r2SCAN+rVV10 predicts that the (001) surface of CoO(OH) [Pmn21] (no spin) has a surface energy of 1.65 J/m².
r2SCAN+rVV10 predicts that NiTi2Te5 [C2/m] (remark: the magnetic order is undecided) has a net moment of 0.02 μB per atom.
the RPA on formation and cohesion (on r2SCAN's orbitals) gives 2H delafossite YCuO2 a cohesive energy by the RPA of 5.76 eV per atom and a formation energy by the RPA of -2.65 eV per atom.
r2SCAN+rVV10 gives NH4CrCl3 [Cc] an energy of formation of -0.95 eV per atom.
r2SCAN meta-GGA predicts that BaAg [Pm-3m] has a density of 6.00 g/cm³, a cohesive energy of 2.68 eV/atom and a states at Fermi level of 0.942 per eV per atom. Experiment gives BaAg (FeB type, Pnma) a density of 5.68 g/cm³ (X-ray diffraction).
r2SCAN meta-GGA gives CoGe7 [Pmn21] a largest atomic moment of 1.74 μB, a magnetisation of 0.08 T and a size of the spin polarisation at Fermi level of 30 %.
r2SCAN meta-GGA gives a (001)-oriented ZrIr4Zn surface [P4/mmm] a surface energy of 1.96 J/m².
r2SCAN meta-GGA gives In3Ti2N5 [R3m] a net moment of 0.00 μB per atom.
r2SCAN+rVV10 gives TlGaSe2 [Cc] a bulk modulus of 34 GPa.
r2SCAN+U predicts that V2As2O7 [I41md] has a volume of 14.8 Å³ per atom.
r2SCAN+rVV10 gives AlRhS3 [P21/m] a net moment of 0.00 μB per atom.
r2SCAN+rVV10 gives ZrNbFe2Ru2Sn2 [P-4m2] a net moment of 0.00 μB per atom.
derived from G0W0@HSE06 gives Li2HgZnI4 [I-42m] a widening of HSE06's gap by G0W0 of 1.22 eV.
r2SCAN+rVV10 gives LiCo(SCN)4 [P2/m] a volume of 15.4 Å³ per atom.
r2SCAN meta-GGA predicts that Pt3AgO [P4/nmm] has a volume of 14.9 Å³ per atom.
PBEsol+DMFT at 600 K with a fixed double counting, paramagnetic predicts that YCr6Sn2Ge4 [P6/mmm] (double counting: fixed, bands: pbesol, kelvin: 600) has a paramagnet's gap by DMFT of 0.0 eV, a mass enhancement by DMFT of 1.55, an electronic heat capacity coefficient γ by DMFT, per formula unit of 43.8 mJ/(mol K²), a paramagnet's largest lasting local moment along one axis by DMFT of 0.57 μB and a largest instantaneous local moment along one axis by DMFT of 2.07 μB.
r2SCAN+rVV10 gives Y2Se3 [Immm] (no spin) a density of 4.77 g/cm³ and a cohesive energy of 5.54 eV/atom. When Y2Se3 (Fddd) is measured, the density is 5.13 g/cm³.
r2SCAN meta-GGA gives CaTc(BO3)2 [R-3] a net moment of 0.00 μB per atom.
r2SCAN meta-GGA gives NiTi6N7 [I4/mmm] a largest atomic moment of 1.34 μB, a magnetisation of 0.00 T, a size of the spin polarisation at Fermi level of 0.00 % and a lead of parallel spins over the best other order of -219 meV per magnetic atom.
r2SCAN meta-GGA gives TlAuHfO5 [P1] a density of 9.71 g/cm³ and a cohesive energy of 4.95 eV/atom.
r2SCAN meta-GGA predicts that MgNb3Fe8 [P3m1] has a shear modulus of 86 GPa and a Young's modulus of 214 GPa.
r2SCAN meta-GGA predicts that W3Al [Pm-3n] has a net moment of 0.00 μB per atom.
PBEsol+DMFT at 600 K with a fixed double counting predicts that LiFe3Ni3SiP3 [P-6m2] has a magnetic ions' share of the states at the poorer edge of the gap by DMFT, taken as 0 if there is no gap or a wide band sets it of 0.00 %.
r2SCAN+U predicts that Ni3PtO5 [Pm] has a largest atomic moment of 1.66 μB, a magnetisation of 0.00 T and a lead of parallel spins over the best other order of -100.5 meV per magnetic atom.
r2SCAN meta-GGA gives Cu9Ge [P2/c] (NM calculation) a volume of 11.8 Å³ per atom.
r2SCAN+rVV10 gives K3Mn5Al2TiO16 [P1] an energy of formation of -2.48 eV per atom.
r2SCAN meta-GGA predicts that Cu2IrO5 [C2/c] has a volume of 10.2 Å³ per atom.
r2SCAN meta-GGA gives TlCuFe2Se2S2 [P2] a density of 4.94 g/cm³, an energy above competing phases of 33 meV/atom and a cohesive energy of 3.77 eV/atom.
r2SCAN+rVV10 predicts that CeScCdH7 [Cm] has a volume of 10.2 Å³ per atom.
r2SCAN meta-GGA predicts that Hf2Ti2Mn6BeSi [P-3m1] has a computed band gap of 0.00 eV.
r2SCAN meta-GGA gives Al6B [P-3m1] a density of 2.77 g/cm³, an energy above competing phases of 224 meV/atom, a cohesive energy of 3.75 eV/atom and a states at Fermi level of 0.36 per eV per atom.
HSE06+D3 gives K13Cu15Te14 [P1] a density of 4.89 g/cm³ and an energy above competing phases of 34 meV/atom.